DFT results

amorphous Al2O3 with 7.2 OH per nm², MoO2Br2 adsorbed, 1.11 nm² cell / transition-state theory on HSE06-D3(BJ)//r²SCAN+rVV10 (remark: not checked against measurements; includes a surface proton's move; one patch of a glass that a learned potential made; the slab has a lower form) / Arrhenius activation energy of molecular desorption (250 °C) 1.79 eV / log10 of the rate constant of molecular desorption in s⁻¹ (150 °C) -3.0 / log10 of the rate constant of molecular desorption in s⁻¹ (250 °C) 1.1 / log10 of the rate constant of molecular desorption in s⁻¹ (350 °C) 3.8 / log10 of the rate constant of molecular desorption in s⁻¹ (450 °C) 5.8
bare Ru(0001), bis(ethylcyclopentadienyl)ruthenium adsorbed on a full inhibitor layer of trichloro(propyl)silane (bound by Si(nPr)Cl3 → SiC3H7Cl* + 2 Cl*; 1.3 per nm²), 1.57 nm² cell / transition-state theory on optB88-vdW//r²SCAN+rVV10 (remark: not checked against measurements; with estimated vibrations) / Arrhenius activation energy of molecular desorption (250 °C) 1.73 eV / log10 of the rate constant of molecular desorption in s⁻¹ (150 °C) -2.2 / log10 of the rate constant of molecular desorption in s⁻¹ (250 °C) 1.8 / log10 of the rate constant of molecular desorption in s⁻¹ (350 °C) 4.5
bare Cu(111), tetrakis(dimethylamido)hafnium adsorbed on a full inhibitor layer of diethyl sulfide (bound by Et2S → C4H9S* + ½ H2; 2.7 per nm²), less one molecule per cell,, 1.48 nm² cell / transition-state theory on r²SCAN+rVV10 (remark: not checked against measurements; with estimated vibrations) / Arrhenius activation energy of molecular desorption (250 °C) 0.92 eV / log10 of the prefactor of molecular desorption in s⁻¹ (250 °C) 19.1 / log10 of the rate constant of molecular desorption in s⁻¹ (150 °C) 8.1 / log10 of the rate constant of molecular desorption in s⁻¹ (250 °C) 10.2 / log10 of the rate constant of molecular desorption in s⁻¹ (350 °C) 11.6
amorphous Si3N4 with 4.3 NH2 and 4.3 NH per nm², carrying the product of N-H* + Ru(C6H6)(chd) → N-Ru(C6H6)(chd·H)*, H2 adsorbed, in-plane cell area 1.16 nm² / transition-state theory on optB88-vdW//r²SCAN+rVV10 (remark: not checked against measurements; one patch of a glass that a learned potential made; the precursor's own reaction is doubtful; the slab has a lower form) / Arrhenius activation energy of molecular desorption (250 °C) 0.08 eV / log10 of the rate constant of molecular desorption in s⁻¹ (150 °C) 12.0 / log10 of the rate constant of molecular desorption in s⁻¹ (250 °C) 12.2 / log10 of the rate constant of molecular desorption in s⁻¹ (350 °C) 12.3 / log10 of the rate constant of molecular desorption in s⁻¹ (450 °C) 12.4
amorphous SiO2 with 4.1 OH per nm², HfCl4 adsorbed on a full inhibitor layer of (3-aminopropyl)triethoxysilane (bound by APTES + H* → SiC7H18NO2* + C2H6O; 1.4 per nm²), less one molecule per cell,, 1.45 nm² cell / transition-state theory on rev-vdW-DF2//r²SCAN+rVV10 (remark: not checked against measurements; one patch of a glass that a learned potential made; the slab has a lower form; with estimated vibrations) / Arrhenius activation energy of molecular desorption (250 °C) 1.41 eV / log10 of the rate constant of molecular desorption in s⁻¹ (150 °C) 0.1 / log10 of the rate constant of molecular desorption in s⁻¹ (250 °C) 3.3 / log10 of the rate constant of molecular desorption in s⁻¹ (350 °C) 5.5
OH-terminated wz-CoO(0001), 5.7 bridge-bonded OH per nm², a model for cobalt's native oxide, aniline adsorbed, in-plane cell area 1.40 nm² / transition-state theory on r²SCAN+rVV10 (remark: not checked against measurements; includes a rearrangement of the surface) / Arrhenius activation energy of molecular desorption (250 °C) 1.38 eV / log10 of the prefactor of molecular desorption in s⁻¹ (250 °C) 18.0 / log10 of the rate constant of molecular desorption in s⁻¹ (150 °C) 1.6 / log10 of the rate constant of molecular desorption in s⁻¹ (250 °C) 4.8 / log10 of the rate constant of molecular desorption in s⁻¹ (350 °C) 6.9 / log10 of the rate constant of molecular desorption in s⁻¹ (450 °C) 8.4
bare W(110) slab, ZrCl4 adsorbed on a full inhibitor layer of (dimethylamino)trimethylsilane (bound by SiMe3(NMe2) → SiC5H14N* + ½ H2; 2.0 per nm²), in-plane cell area 1.48 nm² / transition-state theory on r²SCAN+rVV10 (remark: not checked against measurements; the inhibitors move aside, over an unknown barrier; with estimated vibrations) / Arrhenius activation energy of molecular desorption (250 °C) 1.66 eV / log10 of the prefactor of molecular desorption in s⁻¹ (250 °C) 17.7 / log10 of the rate constant of molecular desorption in s⁻¹ (150 °C) -2.2 / log10 of the rate constant of molecular desorption in s⁻¹ (250 °C) 1.6 / log10 of the rate constant of molecular desorption in s⁻¹ (350 °C) 4.2
amorphous TiO2 with 4.1 OH per nm², bis(dimethylamino)dimethylsilane adsorbed, 1.46 nm² cell / transition-state theory on rev-vdW-DF2//r²SCAN+rVV10 (remark: not checked against measurements; one patch of a glass that a learned potential made) / Arrhenius activation energy of molecular desorption (250 °C) 0.99 eV / log10 of the rate constant of molecular desorption in s⁻¹ (150 °C) 8.9 / log10 of the rate constant of molecular desorption in s⁻¹ (250 °C) 11.1 / log10 of the rate constant of molecular desorption in s⁻¹ (350 °C) 12.7
bare Mo(110) slab, acetone adsorbed, in-plane cell area 1.12 nm² / transition-state theory on rev-vdW-DF2//r²SCAN+rVV10 (remark: this method missed its lab check on desorption; the adsorbed molecule has a nearly broken bond) / Arrhenius activation energy of molecular desorption (250 °C) 1.87 eV / log10 of the rate constant of molecular desorption in s⁻¹ (150 °C) -3.7 / log10 of the rate constant of molecular desorption in s⁻¹ (250 °C) 0.6 / log10 of the rate constant of molecular desorption in s⁻¹ (350 °C) 3.5 / log10 of the rate constant of molecular desorption in s⁻¹ (450 °C) 5.6
a-HfO₂ with an OH site density of 6.7 sites/nm², (cyclopentadienyl)tris(dimethylamido)hafnium adsorbed on a full inhibitor layer of hexafluoroacetylacetone (enol) (bound by Hhfac + OH* → C5HO2F6* + H2O; 2.5 per nm²), less one molecule per cell,, in-plane cell area 1.19 nm² / transition-state theory on HSE06-D3(BJ)//r²SCAN+rVV10 (remark: not checked against measurements; one patch of a glass that a learned potential made; the reference layer relaxed to a lower form; with estimated vibrations) / Arrhenius activation energy of molecular desorption (250 °C) 0.89 eV / log10 of the rate constant of molecular desorption in s⁻¹ (150 °C) 8.5 / log10 of the rate constant of molecular desorption in s⁻¹ (250 °C) 10.5 / log10 of the rate constant of molecular desorption in s⁻¹ (350 °C) 11.9
clean TiN(100) surface, benzenethiol adsorbed, in-plane cell area 1.16 nm² / transition-state theory on rev-vdW-DF2//r²SCAN+rVV10 (remark: not checked against measurements) / Arrhenius activation energy of molecular desorption (250 °C) 0.93 eV / log10 of the rate constant of molecular desorption in s⁻¹ (150 °C) 6.3 / log10 of the rate constant of molecular desorption in s⁻¹ (250 °C) 8.4 / log10 of the rate constant of molecular desorption in s⁻¹ (350 °C) 9.9 / log10 of the rate constant of molecular desorption in s⁻¹ (450 °C) 10.9
a-Ta₂O₅ with an OH site density of 4.7 sites/nm², HfCl4 adsorbed on a full inhibitor layer of trimethoxy(propyl)silane (bound by Si(nPr)(OMe)3 + H* → SiC5H13O2* + CH4O; 1.6 per nm²), less one molecule per cell,, in-plane cell area 1.27 nm² / transition-state theory on HSE06-D3(BJ)//r²SCAN+rVV10 (remark: not checked against measurements; one patch of a glass that a learned potential made; the slab has a lower form; with estimated vibrations) / Arrhenius activation energy of molecular desorption (250 °C) 1.92 eV / log10 of the rate constant of molecular desorption in s⁻¹ (150 °C) -4.1 / log10 of the rate constant of molecular desorption in s⁻¹ (250 °C) 0.2 / log10 of the rate constant of molecular desorption in s⁻¹ (350 °C) 3.2
GaN(0001) with every outermost Ga atom capped, 75% by OH and 25% by H₂O, aniline adsorbed, in-plane cell area 1.05 nm² / transition-state theory on HSE06-D3(BJ)//r²SCAN+rVV10 (remark: not checked against measurements; the polar slab has an unscreened field; the slab has a lower form) / Arrhenius activation energy of molecular desorption (250 °C) 0.66 eV / log10 of the rate constant of molecular desorption in s⁻¹ (150 °C) 9.6 / log10 of the rate constant of molecular desorption in s⁻¹ (250 °C) 11.1 / log10 of the rate constant of molecular desorption in s⁻¹ (350 °C) 12.1 / log10 of the rate constant of molecular desorption in s⁻¹ (450 °C) 12.8
model native oxide of Mo: a-MoO₃, 4.1 OH nm⁻², tricarbonyl(cycloheptatriene)molybdenum adsorbed, in-plane cell area 1.46 nm² / transition-state theory on r²SCAN+rVV10 (remark: not checked against measurements; an electron probably moves on adsorption; one patch of a glass that a learned potential made) / Arrhenius activation energy of molecular desorption (250 °C) 1.05 eV / log10 of the prefactor of molecular desorption in s⁻¹ (250 °C) 18.2 / log10 of the rate constant of molecular desorption in s⁻¹ (150 °C) 5.7 / log10 of the rate constant of molecular desorption in s⁻¹ (250 °C) 8.1 / log10 of the rate constant of molecular desorption in s⁻¹ (350 °C) 9.7 / log10 of the rate constant of molecular desorption in s⁻¹ (450 °C) 10.9
hydroxylated monoclinic ZrO2(-111), with 4.5 bridging OH per nm², H2O adsorbed on a full inhibitor layer of 3-hexyne (bound by hexyne + H* → C6H11*; 3.0 per nm²), 1.33 nm² cell / transition-state theory on rev-vdW-DF2//r²SCAN+rVV10 (remark: r2SCAN+rVV10 missed its lab check on layers' densities and losses) / Arrhenius activation energy of molecular desorption (250 °C) 1.01 eV / log10 of the rate constant of molecular desorption in s⁻¹ (150 °C) 4.9 / log10 of the rate constant of molecular desorption in s⁻¹ (250 °C) 7.2 / log10 of the rate constant of molecular desorption in s⁻¹ (350 °C) 8.7 / log10 of the rate constant of molecular desorption in s⁻¹ (450 °C) 9.8
bare Pt(111) slab, MoO2Cl2 adsorbed on a full inhibitor layer of (dimethylamino)trimethylsilane (bound by SiMe3(NMe2) → SiC5H14N* + ½ H2; 1.8 per nm²), in-plane cell area 1.67 nm² / transition-state theory on r²SCAN+rVV10 (remark: not checked against measurements; with estimated vibrations) / Arrhenius activation energy of molecular desorption (400 °C) 0.50 eV / log10 of the prefactor of molecular desorption in s⁻¹ (400 °C) 16.4 / log10 of the rate constant of molecular desorption in s⁻¹ (250 °C) 11.6 / log10 of the rate constant of molecular desorption in s⁻¹ (400 °C) 12.7
clean Si(100)-p(2×2) with buckled dimers, methylsilane adsorbed, in-plane cell area 1.18 nm² / transition-state theory on optB88-vdW//r²SCAN+rVV10 (remark: not checked against measurements) / Arrhenius activation energy of molecular desorption (250 °C) 0.52 eV / log10 of the rate constant of molecular desorption in s⁻¹ (150 °C) 9.4 / log10 of the rate constant of molecular desorption in s⁻¹ (250 °C) 10.6 / log10 of the rate constant of molecular desorption in s⁻¹ (350 °C) 11.4 / log10 of the rate constant of molecular desorption in s⁻¹ (450 °C) 12.0